Simulation summary

ZrCu₂ in P2₁/m (in the ZrGe₂ lattice) was studied in LAK, where its density of states within about 0.2 eV of the Fermi energy equals 0.987 states/eV per atom.
V5Al in Cmmm (at 10 GPa) was studied in DFT-PBEsol, where its density of states within about 0.2 eV of the Fermi energy equals 0.968 states/eV per atom.
MnPbAl₂ in I4/mmm (in the MnGaAl₂ lattice) was studied in LAK, where its density of states within about 0.2 eV of the Fermi energy equals 0.277 states/eV per atom, its mean Fermi speed equals 7.568 10⁵ m/s, its spin polarization around the Fermi energy equals 19.77 % and its highest spin moment of any atom equals 3.032 μB.
Within LDA+SOC, Sc₂InAlN₄ in P3m1 is found to have an elastic modulus C13 of 134.0 GPa, an elastic modulus C33 of 175.8 GPa, an elastic modulus C44 of 61.74 GPa, a VRH Poisson's ratio of 0.351, a polycrystalline longitudinal elastic wave velocity vl of 7.147 km/s and a polycrystalline transverse sound velocity of 3.424 km/s.